Calculated properties

trigonal Mo$_{2}$SeTe$_{3}$ [P3m1]; HSE06@PBE; computed band gap: 1.02 eV
rhombohedral K$_{2}$ClBr [R$\bar{3}$m], -0.8% biaxial strain parallel to (0001); PBE; computed band gap: 4.47 eV
hexagonal WBiI (tungsten bismuth iodide) [P$\bar{6}$m2]; rev-vdW-DF2; computed band gap: 0.00 eV
monoclinic HfTiNb$_{2}$N$_{4}$ (hafnium titanium niobium nitride) [P2/m], +0.75% biaxial strain parallel to (001); PBEsol; computed band gap: 0.00 eV